Calculated properties

[HSE06 on r2SCAN geometries] Ga-Zn-O in the amorphous phase (Ga:Zn at. ratio 1:5), O atom (bonded to 4 Zn; 3.50 Å from the defect) at interstitial H (charge -1; as a hydroxyl; nearest metals Zn at 2.3 Å, Zn at 2.5 Å, Zn at 2.8 Å, Zn at 3.0 Å and Zn at 3.4 Å) (remark: such values missed their lab check; a learned potential made the glass; metals trap two of the electrons, and in HSE06 such forms are almost never as stable as charge +1; includes a lasting rearrangement of the glass): ¹⁷O C_Q = 3.89 MHz
[HSE06 on r2SCAN geometries] amorphous In-Ga-Zn oxide (In:Ga:Zn = 2:1:3), O atom (bonded to 2 In and 1 Ga; 2.26 Å from the defect) at an O vacancy (charge +2; the missing O was bonded to 1 In, 1 Ga and 2 Zn; nearest metals Zn at 2.1 Å, Zn at 2.3 Å, In at 2.4 Å, Ga at 2.4 Å and Zn at 3.3 Å) (remark: such values missed their lab check; a learned potential made the glass): ¹⁷O C_Q = 3.88 MHz
[DFT-r2SCAN] a-In–Ga–Zn–O with cation ratio In:Ga:Zn = 1:2:1, O atom (bonded to 3 Ga and 1 Zn; 3.02 Å from the defect) at interstitial H (charge -1; as H on metal; nearest metals Ga at 1.6 Å, Zn at 2.1 Å, In at 2.8 Å, Zn at 3.0 Å and Zn at 3.2 Å) (remark: such values missed their lab check; a learned potential made the glass; usually not the lowest form at this charge): ¹⁷O C_Q = 3.87 MHz, quadrupolar asymmetry = 0.29
[DFT-r2SCAN] amorphous Ga-Zn oxide (Ga:Zn = 1:2), O atom (bonded to 4 Zn; 3.53 Å from the defect) at an O vacancy (charge 0; the missing O was bonded to 1 Ga and 2 Zn; nearest metals Zn at 1.3 Å, Ga at 1.6 Å, Zn at 2.2 Å, Zn at 3.4 Å and Ga at 3.4 Å) (remark: such values missed their lab check; a learned potential made the glass): ¹⁷O C_Q = 1.25 MHz, quadrupolar asymmetry = 0.67
[DFT-r2SCAN] In-Zn-O in the amorphous phase (In:Zn at. ratio 2:1), O atom (bonded to 3 In and 1 Zn; 3.29 Å from the defect) at an O vacancy holding one H (charge +1; as H on metal; the missing O was bonded to 4 In; nearest metals In at 1.9 Å, In at 2.4 Å, In at 2.4 Å, In at 2.8 Å and Zn at 3.5 Å) (remark: such values missed their lab check; a learned potential made the glass): ¹⁷O C_Q = 1.73 MHz, quadrupolar asymmetry = 0.68
[DFT-r2SCAN] In-Zn-O in the amorphous phase (In:Zn at. ratio 1:2), O atom (bonded to 1 In and 3 Zn; to 4 Zn without the defect; 2.74 Å from the defect) at interstitial H (charge -1; as H on metal; nearest metals Zn at 1.6 Å, In at 2.2 Å, Zn at 2.4 Å, In at 3.1 Å and Zn at 3.1 Å) (remark: such values missed their lab check; a learned potential made the glass; usually not the lowest form at this charge): ¹⁷O C_Q = 3.35 MHz, quadrupolar asymmetry = 0.72
[DFT-r2SCAN] In-Ga-O in the amorphous phase (In:Ga at. ratio 2:1), O atom (bonded to 2 In and 1 Ga; 2.59 Å from the defect) at an O vacancy (charge 0; the missing O was bonded to 4 In; nearest metals In at 1.8 Å, In at 1.9 Å, In at 2.4 Å, In at 2.5 Å and Ga at 3.5 Å) (remark: such values missed their lab check; a learned potential made the glass): ¹⁷O C_Q = 6.07 MHz, quadrupolar asymmetry = 0.74
[HSE06 on r2SCAN geometries] a-In–Ga–Zn–O with cation ratio In:Ga:Zn = 1:4:1, O atom (bonded to 2 Ga and 1 Zn; 3.99 Å from the defect) at an O vacancy holding one H (charge +1; as H on metal; the missing O was bonded to 3 Ga; nearest metals Ga at 1.8 Å, Ga at 2.0 Å, Ga at 2.5 Å, Ga at 3.4 Å and In at 3.6 Å) (remark: such values missed their lab check; a learned potential made the glass): ¹⁷O C_Q = 5.83 MHz
[LAK on r2SCAN geometries] Ga-Zn-O in the amorphous phase (Ga:Zn at. ratio 5:1), O atom (bonded to 3 Ga; 3.49 Å from the defect) at interstitial H (charge -1; as a hydroxyl; nearest metals Zn at 2.5 Å, Ga at 2.5 Å, Ga at 2.5 Å, Ga at 2.6 Å and Ga at 2.8 Å) (remark: such values missed their lab check; a learned potential made the glass; metals trap two of the electrons; includes a lasting rearrangement of the glass): ¹⁷O C_Q = 4.00 MHz
[HSE06 on r2SCAN geometries] a-In–Ga–Zn–O with cation ratio In:Ga:Zn = 2:3:1, O atom (bonded to 1 In and 2 Ga; 3.50 Å from the defect) at an O vacancy with one H 2.9 Å away (charge -1; as H on metal; the missing O was bonded to 2 In and 2 Ga; the metals nearest to the vacant site are Zn at 0.9 Å, In at 2.2 Å, In at 2.4 Å, Ga at 2.6 Å and Zn at 3.4 Å) (remark: such values missed their lab check; a learned potential made the glass; metals trap two of the electrons, and in HSE06 such forms are almost never as stable as charge +1): ¹⁷O C_Q = 6.14 MHz
[DFT-r2SCAN] amorphous Ga-Zn oxide (Ga:Zn = 2:1), O atom (bonded to 2 Ga and 1 Zn; to 3 Ga and 1 Zn without the defect; 3.59 Å from the defect) at an O vacancy (charge +2; the missing O was bonded to 2 Ga and 1 Zn; nearest metals Zn at 1.7 Å, Ga at 2.2 Å, Ga at 2.6 Å, Ga at 3.1 Å and Zn at 3.1 Å) (remark: such values missed their lab check; a learned potential made the glass; includes a lasting rearrangement of the glass): ¹⁷O C_Q = 5.19 MHz, quadrupolar asymmetry = 0.20
[LAK on r2SCAN geometries] amorphous In2O3, O atom (neighbours In at 2.07 Å (which has 5 O), In at 2.12 Å (5 O), In at 2.17 Å (6 O), In at 2.29 Å (5 O); 2.72 Å from the defect) at interstitial H (charge -1; as H on metal; nearest metals In at 1.7 Å, In at 3.1 Å, In at 3.1 Å, In at 3.2 Å and In at 3.5 Å) (remark: such values missed their lab check; a learned potential made the glass; usually not the lowest form at this charge; includes a lasting rearrangement of the glass): ¹⁷O C_Q = -2.92 MHz, quadrupolar asymmetry = 0.22
[HSE06 on r2SCAN geometries] In-Ga-O in the amorphous phase (In:Ga at. ratio 1:5), O atom (bonded to 1 In and 2 Ga at 1.84 to 2.14 Å) (the higher in coupling of 2 such), melt-quench model no. 3, without defects (remark: such values missed their lab check; a learned potential made the glass): ¹⁷O C_Q = 6.06 MHz
[LAK on r2SCAN geometries] Ga-Zn-O in the amorphous phase (Ga:Zn at. ratio 1:1), O atom (bonded to 2 Ga and 1 Zn; 3.38 Å from the defect) at interstitial H (charge -1; as H on metal; nearest metals Zn at 1.7 Å, Zn at 1.7 Å, Zn at 2.8 Å, Zn at 3.1 Å and Ga at 3.2 Å) (remark: such values missed their lab check; a learned potential made the glass; usually not the lowest form at this charge): ¹⁷O C_Q = 5.10 MHz
[LAK on r2SCAN geometries] amorphous InGaZnO4 (cooled at 270 K/ps), O atom (bonded to 2 In and 2 Zn; 3.89 Å from the defect) at two interstitial H from a split H2 (charge 0; as one H on metal and a hydroxyl; the metals nearest to either H are Zn at 1.7 Å, In at 2.1 Å, Zn at 2.5 Å, Zn at 2.5 Å and In at 2.7 Å) (remark: such values missed their lab check; a learned potential made the glass): ¹⁷O C_Q = 3.74 MHz
[DFT-r2SCAN] In-Ga-O in the amorphous phase (In:Ga at. ratio 1:1), O atom (bonded to 1 In and 2 Ga at 1.84 to 2.18 Å), melt-quench model no. 5, without defects (remark: such values missed their lab check; a learned potential made the glass): ¹⁷O C_Q = 5.15 MHz, quadrupolar asymmetry = 0.19